DFT results

crystalline Zr3HfN4/amorphous HfO2 stack by r2SCAN with HSE06 band edges (remark: a learned potential made the glass; doubtful) -> EF − Ev at the interface 4.506 eV